Calculated properties

bismuth pyrotitanate (Bi₂Ti₂O₇) (space group I4̄2d, no. 122), gap: HSE06, wavelength: 589, thickness: 500 by HSE06 (with r2SCAN's spin-orbit coupling added) → computed band-gap energy (incl. SOC) 3.58 eV, computed difference between the minimum direct and fundamental band gaps including spin–orbit coupling 0.02 eV; vs measured: Bi2Ti2O7 (pyrochlore, Fd-3m): band gap 2.8 eV (approximate)
La₂Ca₃C₁₀ (space group Immm, no. 71) by r²SCAN → optical transmission window width above the lowest-energy plasmon 1.14 eV, photon-energy span of the hyperbolic band 0.05 eV, C* (CIE L*C*h) 43, CIE L* 26, a* 42, color coordinate b* -9
ordered In₀.₅Al₀.₅Sb (space group P4̄m2, no. 115) by r2SCAN+rVV10 → G-modulus 27 GPa, E 68 GPa
TaHfLaCa₃O₉ (space group P2₁/c, no. 14) by r²SCAN → volume per atom 13.4 Å³/atom
SnCdAsP (space group I2₁2₁2₁, no. 24) by G₀W₀@r2SCAN → onset of fast impact ionization (II) by conduction electrons in one-shot GW 5.1 eV, computed G0W0 quasiparticle gap used in the ionisation rate calculation 0.66 eV, onset energy of fast impact ionization for holes (G0W0) 3.7 eV, hot-electron lifetime 15 eV above the conduction band edge (G0W0) 0.50 fs
CuZn2 (space group Cmcm), spin-orbit: if heavy by r²SCAN → lowest principal value of ρe-ph at 300 K from r2SCAN with any correction for spin-orbit interaction 3.71 μΩ·cm, ρ_max/ρ_min over directions (r2SCAN, SOC-corrected where applicable) 1.14, phonon-limited resistivity at 77 K from the Ziman formula (r2SCAN, including any spin-orbit correction) 0.67 μΩ·cm, phonon-limited TCR at 300 K (r2SCAN, including any SOC correction) 0.357 % per K, Drude momentum relaxation time of electrons at 300 K in r2SCAN, with any spin-orbit coupling correction included 14.3 fs, r2SCAN plasma energy including any spin-orbit correction 9.22 eV
ZnCdSeS (space group R3m, no. 160) by r²SCAN → lattice thermal conductivity κa at 300 K from r2SCAN BTE calculations 5.41 W m-1 K-1, lattice contribution to the thermal conductivity along b at 300 K (Boltzmann transport, r2SCAN meta-GGA) 5.41 W m-1 K-1, c-axis phonon thermal conductivity κph at T = 300 K (Boltzmann transport equation, r²SCAN meta-GGA) 5.89 W m-1 K-1, cutoff MFP giving half of the total lattice thermal conductivity at 300 K by the BTE with the r2SCAN meta-GGA 114.7 nm, direction-averaged phonon thermal conductivity of the isotopically pure crystal at 300 K from the Boltzmann transport equation with r2SCAN 5.67 W m-1 K-1, 4ph scattering rate Γ_4ph normalised by the total rate for heat-carrying modes at 300 K (BTE with r2SCAN force constants) 22.0 %
Ga₃ZnCdAs₃S₂ (space group Cm, no. 8) by r²SCAN → bulk elastic modulus 70 GPa
Zr₈AlN₇ (space group P6₃/mmc, no. 194) by r²SCAN → mass density 6.75 g/cm^3, decomposition energy ΔEd (compound minus competing phases) 20 meV/atom, cohesion energy 6.92 eV per atom, Fermi-level density of states 0.23 per eV per atom
Cu3Au3Ta2Te8 (space group R3m), temperature: 300 by Boltzmann equation in r2SCAN → average lattice thermal conductivity at 300 K from the Boltzmann transport equation with r2SCAN 1.84 W m-1 K-1, κ_lat along the lowest-conductivity axis (T = 300 K, BTE, r²SCAN) 1.84 W m-1 K-1, κph anisotropy ratio (max/min, 300 K, r2SCAN-BTE) 1.00, mean phonon Γ/ω at 300 K (r2SCAN BTE) 2.77 %, off-diagonal fraction κOD/κL at 300 K (BTE, r2SCAN) 2.73 %
Mg3Ti2BeB12 (space group P6mm) by r²SCAN → magnetic moment 0.00 μ_B/atom
SnTiF₆ (1̄12) surface (space group P1, no. 1) by r²SCAN → surface energy γ 0.22 J/m^2
Zr7N6 (space group R-3) by r²SCAN → mass density 7.09 g/cm^3, cohesion energy 7.09 eV per atom, Fermi-level density of states 0.303 per eV per atom
TlTaO3 (space group P21/c), temperature: 300 by r²SCAN → lattice thermal conductivity along the most conductive direction at 300 K (r2SCAN) 0.88 W m-1 K-1, direction-averaged phonon thermal conductivity of the isotopically pure crystal at 300 K from the Boltzmann transport equation with r2SCAN 0.71 W m-1 K-1, 4ph scattering rate Γ_4ph normalised by the total rate for heat-carrying modes at 300 K (BTE with r2SCAN force constants) 10.0 %, cutoff MFP giving half of the total lattice thermal conductivity at 300 K by the BTE with the r2SCAN meta-GGA 1.0 nm, lattice thermal conductivity κa at 300 K from r2SCAN BTE calculations 0.53 W m-1 K-1, lattice contribution to the thermal conductivity along b at 300 K (Boltzmann transport, r2SCAN meta-GGA) 0.73 W m-1 K-1
Be₂Ge (space group Fm3̄m, no. 225) by r²SCAN → magnetic moment 0.00 μ_B/atom
Mn₂ZnCdO₄ (space group I4̄, no. 82), temperature: 300, grain: 50 by r2SCAN+U (remark: without scattering by spins) → largest principal value of the r2SCAN+U BTE lattice thermal conductivity tensor at 300 K 9.57 W m-1 K-1, κl,avg (300 K, isotopically pure, BTE, r²SCAN+U) 8.94 W m-1 K-1, κL along a at 300 K (BTE, r2SCAN+U) 9.57 W m-1 K-1, b-axis κL at 300 K from the phonon BTE with r2SCAN+U 9.57 W m-1 K-1, phonon thermal conductivity in the c direction at 300 K from the BTE with r2SCAN+U force constants 7.14 W m-1 K-1